DFT results

At the ωB97M-V/C-PCM//B3LYP-D4 with no outer waters level, the reaction [Zr(OH)2(H2O)6]²⁺ + NH2OH ⇌ [Zr(NH2O)(OH)(H2O)5]²⁺ + 2 H2O in aqueous solution (ligand, in any protonation state: hydroxylamine) (remark: not checked against measurements, and ωB97M-V/SMD's mean absolute error on binding constants is 8.1 log units) shows a base-10 logarithm of the equilibrium constant at 25 °C of 7.5.

According to PBE0-D3(BJ)/SMD//B3LYP-D4 with 12 explicit outer waters, the aqueous equilibrium [MoO3(OH)]⁻ + HF + H2O ⇌ [MoO3F(H2O)2]⁻ (remark: not checked against measurements, and ωB97M-V/SMD's mean absolute error on binding constants is 1.8 log units) has a base-10 logarithm of the equilibrium constant at 25 °C of -3.3.

According to ωB97M-V/SMD//B3LYP-D4 with no outer waters and a literature proton hydration energy, the complexation of [SnCl2(OH)2(H2O)2] by Cl⁻ in water that consumes H⁺ and yields [SnCl3(OH)(H2O)2] plus H2O (remark: not checked against measurements, and ωB97M-V/SMD's mean absolute error on binding constants is 8.1 log units) has a base-10 logarithm of the equilibrium constant at 25 °C of 8.0 and a standard reaction free energy ΔG° at 25 °C of -45.6 kJ mol⁻¹.

According to ωB97M-V/SMD//B3LYP-D4 with no outer waters, the aqueous equilibrium [Ti(OH)4(H2O)2] + C7H6O3 ⇌ [Ti(C7H4O3)(OH)2(H2O)2] + 2 H2O (ligand, in any protonation state: salicylate) (remark: not checked against measurements, and ωB97M-V/SMD's mean absolute error on binding constants is 8.1 log units) has a base-10 logarithm of the equilibrium constant at 25 °C of 7.2 and a standard reaction free energy ΔG° at 25 °C of -40.8 kJ mol⁻¹.

According to LC-ωPBE-D3(BJ)/SMD//B3LYP-D4 with no outer waters, the reaction [Si(OH)4] + C6H6O2 ⇌ [Si(C6H5O2)(OH)3] + H2O in aqueous solution (ligand, in any protonation state: catecholate) (remark: not checked against measurements, and ωB97M-V/SMD's mean absolute error on binding constants is 8.1 log units) has a base-10 logarithm of the equilibrium constant at 25 °C of -3.1.

At the PBE0-D3(BJ)/SMD//B3LYP-D4 with no outer waters level, the aqueous equilibrium [WO(O2)2(OH)(H2O)]⁻ + H2O2 ⇌ [WO(HO2)(O2)2(H2O)]⁻ + H2O (ligand, in any protonation state: peroxide) (remark: not checked against measurements, and ωB97M-V/SMD's mean absolute error on binding constants is 8.1 log units; a structure keeps a stray imaginary mode) shows a base-10 logarithm of the equilibrium constant at 25 °C of -1.2.

According to ωB97M-V/SMD//B3LYP-D4 with no outer waters, the reaction [WO2(OH)2(H2O)2] + HF ⇌ [WO2F(OH)(H2O)2] + H2O in aqueous solution (remark: not checked against measurements, and ωB97M-V/SMD's mean absolute error on binding constants is 8.1 log units) has a base-10 logarithm of the equilibrium constant at 25 °C of 7.1 and a standard reaction free energy ΔG° at 25 °C of -40.8 kJ mol⁻¹.

According to r2SCAN-D4/SMD//B3LYP-D4 with no outer waters, the ligand-exchange equilibrium [SiO(OH)3]⁻ + C4H6O5 ⇌ [Si(C4H4O5)(OH)3]⁻ + H2O in water (ligand, in any protonation state: L-malate) (remark: not checked against measurements, and ωB97M-V/SMD's mean absolute error on binding constants is 8.1 log units) has a base-10 logarithm of the equilibrium constant at 25 °C of 9.7.